{"formula": "InGa6As5Sb2", "sg": "Imm2, orthorhombic", "case": "under 4.5 GPa pressure", "xc": "r2SCAN", "softest optical mode frequency at q = 0 (negative if unstable) [cm-1]": 28.18}
{"formula": "NaYBi2O6", "sg": "R3", "case": "on the lattice of NaScBi2O6", "xc": "PBEsol", "remark": "doubtful", "static relative permittivity": 18.9}